Computed values

| crystal | symmetry | case | method | remark | workfunction [eV] |
|---|---|---|---|---|---|
| Fe3Si(0001) surface | P63/mmc | 4.1 Å thick | vdW-DF-C09 | - | 4.97 |
| CrIr4 | - | (110) thin film, ~8 Å slab cut parallel to the {210} planes of the cubic parent structure | r2SCAN | doubtful | 5.09 |
| Fe3Ni5(11-20) surface | R3m | 6.2 Å thick | N12 | - | 4.06 |
| TiTa6W5(001) surface | Immm | 20.5 Å thick | HISS | - | 5.06 |
| MgY2S3 | - | (100) film, about 8 Å thick ({110} on the underlying cubic axes), with La for the outermost Y | LDA | - | 2.55 |
| Y4Ag2InGa(11-20) surface | R-3m | 12.8 Å thick | r2SCAN | - | 3.61 |
| Ba2PtPd(100) surface | P21/m | 17.1 Å thick | r2SCAN | - | 2.60 |
| Pu2Rh2In(100) surface | P4/mbm | 3.7 Å thick | r2SCAN | - | 2.97 |
| Ta7Nb | I4/mmm | (100) surface, 7.0 Å film | r2SCAN+SOC | - | 4.87 |
| SrNi2In2 | - | (001) film, about 10 Å thick (on the ordered crystal's own axes) | PBEsol | - | 4.03 |
| WMoGe4(110) surface | P4/mmm | 9.3 Å thick | HSE06 | - | 4.33 |
| TiVO4(100) surface | I41md | 9.7 Å thick | PBEsol | - | 5.39 |
| RuTlOCl4 | - | S incorporated on the Cl sublattice in a sheet, 1 of 16 replaced | HISS | doubtful | 7.32 |
| ZrNbRuC | P-6m2 | (11-20) surface, 4.7 Å film | r2SCAN | - | 3.56 |
| RhIn2 | Fm-3m | (311) surface, 11.4 Å film | r2SCAN+SOC | - | 4.12 |
| Ta5Nb2Co6(10-11) surface | R-3m | 12.6 Å thick | r2SCAN+rVV10 | - | 4.33 |
| Ti2WNi(110) surface | P4/mmm | 10.9 Å thick | r2SCAN+rVV10 | - | 4.51 |
| tetragonal GeP(110) surface | - | 12.5 Å thick | r2SCAN | doubtful | 4.52 |
| Sc6MnGa5(001) surface | Immm | 13.9 Å thick | HISS | - | 4.05 |
| AgCuSn(100) surface | I4/mmm | 8.2 Å thick | PBEsol | - | 4.41 |
| NbCu2(11-20) surface | P6/mmm | 10.6 Å thick | HSE06 | doubtful | 4.56 |
| Cu3Sn(10-10) surface | P63/mmc | 4.8 Å thick | PBEsol | - | 4.41 |
| Rh2Co | - | (0001) thin film, around 13 Å thick, {111} surface in the parent cubic setting, substitutional Ir on the outermost Rh sites | r2SCAN | - | 5.57 |
| NiAlGe | F-43m | (110) surface, 7.9 Å film | r2SCAN | - | 4.85 |